DFT results

[CCSD(T)//ωB97X-D3(BJ)] dissociation of gaseous SnF2(OH) into SnF2 and OH (remark: not checked against measurements): bond dissociation energy at 0 K = 1.58 eV
[r2SCAN+rVV10] methyl-functionalized amorphous SiO2 (model of SiOCH) with 2.8 Si-CH3/nm² and 1.4 OH/nm², full inhibitor layer of hexamethyldisilazane (bound by SiMe3(NHSiMe3) + H* → SiC3H9* + SiC3H11N), 1.45 nm² cell, 0.7 molecules per nm² (remark: another form might fill its gaps; one patch of a glass that a learned potential made; the slab may have a lower form): highest occupied level of the slab (relative to vacuum) = -7.04 eV, lowest unoccupied level of the slab (relative to vacuum) = -1.19 eV
[scalar-relativistic PBE0] isolated neutral Al–Ru atom pair, lowest electronic state found, classical scattering by the repulsive part of the potential, by centre-of-mass energy (remark: not checked against measurements): momentum-transfer cross section (at 100 eV) = 3.58 Å², momentum-transfer cross section (at 300 eV) = 2.17 Å², momentum-transfer cross section (at 1000 eV) = 1.07 Å², momentum-transfer cross section (at 3000 eV) = 0.514 Å²
[LAK on r2SCAN geometries] a-InZnO (In:Zn = 1:3), O atom (bonded to 1 In and 3 Zn; 3.80 Å from the defect) at an O vacancy holding two H (charge +2; as one H on metal and a hydroxyl; the missing O was bonded to 1 In and 3 Zn; nearest metals Zn at 2.0 Å, Zn at 2.3 Å, Zn at 2.4 Å, In at 2.4 Å and Zn at 3.2 Å) (remark: such values missed their lab check; a learned potential made the glass): quadrupole coupling C_Q of ¹⁷O = 3.14 MHz
[HSE06-D3(BJ)//r2SCAN+rVV10] a-Si3N4 surface bearing 4.3 NH2 groups and 4.3 NH groups per nm², reaction [C2H3O2]* + Hf(OiPr)4 → OiPr* + [C2H3O2]Hf(OiPr)3 (Hf(OiPr)4 = tetraisopropoxohafnium) at a full inhibitor layer of acetic acid (bound by AcOH + NH2* → C2H3O2* + NH3; 4.3 per nm²), less one molecule per cell,, 1.16 nm² cell (remark: not checked against measurements; its edge-sharing tetrahedra may be unusually reactive; one patch of a glass that a learned potential made; the slab has a lower form): reaction energy (from the separated reactants to the adsorbed products) = -1.15 eV, reaction energy (from the separated reactants to the separated products) = -0.40 eV
[ωB97M-V//ωB97X-D3(BJ)] gas-phase dissociation Si(NMe2)2(OEt) → Si(NMe2)2 + OEt (remark: not checked against measurements; a structure keeps a stray imaginary mode): bond dissociation energy at 0 K = 2.72 eV
[PBE0-D3(BJ)//ωB97X-D3(BJ)] homogeneous gas reaction in which TiCl4 and SiH2Cl2 swap ligands to yield TiHCl3 and SiHCl3 (remark: not checked against measurements): reaction enthalpy at 298 K = 80.4 kJ/mol
[detailed balance with unit sticking on rev-vdW-DF2] Co(acac)2 adsorbed on Co/Si-terminated CoSi2(110), acac: acetylacetonate (remark: this method missed its lab check on binding energies): log10 of the desorption rate constant in s⁻¹ (200 °C) = -11.6, log10 of the desorption rate constant in s⁻¹ (300 °C) = -6.0, log10 of the desorption rate constant in s⁻¹ (400 °C) = -2.0
[transition-state theory on CCSD(T)//PBE0-D3(BJ)] gas-phase reaction TeH(CF3) → Te + CHF3 (remark: not checked against measurements; the products need a change of spin): log10 of the high-pressure rate constant in s⁻¹ (200 °C) = -9.6, log10 of the high-pressure rate constant in s⁻¹ (300 °C) = -5.7, log10 of the high-pressure rate constant in s⁻¹ (400 °C) = -2.9
[r²SCAN] β-gallium(III) oxide, C_O, on the O site with 3 Ga neighbours at a mean 1.91 Å, net spin 1 μB at charge +3 and 0 μB at charge +2, in a metastable form at charge +2 (remark: it has rearranged away from the named sites; one charge is never the lowest (negative U); a lower electronic state was found; the host also self-traps holes; such energies were too low in their lab check): vertical emission energy if radiative (hole capture at charge +2) = 0.18 eV
[r²SCAN] [1-10] symmetric tilt boundary Σ11(113) in BCC tantalum (remark: not checked against measurements): work of separation to the crystal's plain, relaxed faces = 4.47 J/m², work of cleaving the perfect crystal on the boundary's planes = 5.83 J/m²
[rev-vdW-DF2] reaction Ru(C2H5)Cp(CO)* → Ru(C2H5)(CO)* + (Cp)* on Ru(10-15) (remark: the barrier may be too low, as DFT didn't follow the whole path; the barrier may be far too high, as the path may not begin at the reactant's lowest pose): Ru-C distance in the transition state (breaking bond) = 2.65 Å, magnitude of the transition state's imaginary frequency (rigid slab) = 58 cm-1, net Bader charge on the adsorbate in the transition state = -0.63 e, zero-point correction to the forward barrier = 0.00 eV
[r²SCAN] a-InGaZnO (In:Ga:Zn = 1:2:1), Ga atom (bonded to 4 O; 3.49 Å from the defect) at an O vacancy holding two H (charge +2; as one H on metal and a hydroxyl; the missing O was bonded to 2 In, 1 Ga and 1 Zn; nearest metals Zn at 2.0 Å, Ga at 2.1 Å, In at 2.5 Å, In at 2.9 Å and Ga at 3.2 Å) (remark: not checked against measurements; a learned potential made the glass; without the cell's charged background, about 0.2 eV higher per unit of positive charge; with the core hole its sign may differ): initial-state Ga 1s binding-energy shift (relative to its element's mean in the defect-free film) = -0.45 eV, initial-state Ga 1s binding-energy shift (relative to the same atom without the defect) = 0.01 eV
[scalar-relativistic r2SCAN] an isolated pair of neutral H and Sc atoms, lowest electronic state found, relative to the separate atoms (remark: not checked against measurements): interaction energy (1.2 Å apart) = 0.755 eV, interaction energy (1.3 Å apart) = -0.476 eV, interaction energy (1.4 Å apart) = -1.330 eV
[GGA-PBEsol] wurtzite AlN co-doped with Zn (8.33% of cation sites) and Zr (8.33% of cation sites), (0001) film at -2% biaxial strain, one quasi-random Al40Zn4Zr4N48 cell (remark: not checked against measurements): lattice constant a = 3.108 Å, lattice constant c = 5.090 Å
[LAK on r2SCAN geometries] amorphous InGaZnO4 generated with a cooling rate of 3 K/ps, O atom (bonded to 2 In and 1 Ga; 2.29 Å from the defect) at an O vacancy (charge +2; the missing O was bonded to 3 In and 1 Zn; nearest metals In at 2.2 Å, In at 2.3 Å, In at 2.6 Å, Zn at 2.7 Å and Ga at 3.1 Å) (remark: such values missed their lab check; a learned potential made the glass): quadrupole coupling C_Q of ¹⁷O = 5.51 MHz